First-principles data

CuAu-ordered GaAlAs2 in P-4m2 / r2SCAN meta-GGA / Ga RMS displacement per axis at 0 K 0.043 Å / Al RMS displacement per axis at 0 K 0.051 Å / As RMS displacement per axis at 0 K 0.040 Å
Ba2Mg2As2O in C2/m / r²SCAN+SOC / σ/τ in the direction of maximum conductivity at zero doping and T = 900 K 0.0011 ×10¹⁸ per Ω m s / undoped conductivity-to-relaxation-time ratio in the second most conductive principal direction at 900 K 0.00043 ×10¹⁸ per Ω m s / σ/τ (no doping, third principal direction, T = 900 K) 0.00034 ×10¹⁸ per Ω m s
LuWO4Cl in P-1 / r2SCAN meta-GGA / Lu phonon band center 125 cm^-1 / W phonon band center 206 cm^-1 / O phonon band center 459 cm^-1 / Cl phonon band center 170 cm^-1
Cd4TeS3 in R3m / r²SCAN+rVV10 (remark: may be too low, without LO-TO splitting) / highest lattice vibrational frequency 298 cm^-1
cesium hypophosphite (CsH2PO2) in Pnma / r2SCAN meta-GGA / highest lattice vibrational frequency 2334 cm^-1 / highest long-wavelength LO phonon frequency ωLO 2334 cm^-1 / ⟨ωph⟩ 670 cm^-1 / Debye temp. (from avg. phonon frequency) 1285 K / widest gap in the phonon density of states 1025 cm^-1 / ZPVE 124.6 meV per atom
Al2SiO in I-42d, holes / r²SCAN+SOC (remark: The undoped crystal's own electrons and holes change the coefficient by 10 μV/K or more up to 10²⁰ per cm³ at 300 K, up to 10²¹ at 600 K and up to 10²¹ at 900 K, and the second set's often at heavier doping and lower temperature too. Those values hang on the overlap, and on giving electrons and holes the same relaxation time. r2SCAN can close a real gap. HSE06 gives these bands no gap) / absolute Seebeck coefficient S(T = 300 K) at doping level N = 1e+18 cm⁻³ 18 μV K⁻¹ / absolute Seebeck coefficient S(T = 300 K) at doping level N = 1e+19 cm⁻³ 19 μV K⁻¹ / absolute Seebeck coefficient S(T = 300 K) at doping level N = 1e+20 cm⁻³ 22 μV K⁻¹ / absolute Seebeck coefficient S(T = 300 K) at doping level N = 1e+21 cm⁻³ 25 μV K⁻¹
Ag2MnF6 in P-3 / r²SCAN+U / phonon contribution to the Helmholtz free energy (T = 50 K) 46 meV per atom / phonon contribution to the Helmholtz free energy (T = 100 K) 42 meV per atom / phonon contribution to the Helmholtz free energy (T = 200 K) 24 meV per atom / phonon contribution to the Helmholtz free energy (T = 298 K) -2 meV per atom / phonon contribution to the Helmholtz free energy (T = 600 K) -123 meV per atom / phonon contribution to the Helmholtz free energy (T = 1000 K) -341 meV per atom
Al5Sb3Te3 in Pmm2 / r²SCAN+rVV10 / shortest Al–Te bond length 2.56 Å / shortest Al–Sb bond length 2.65 Å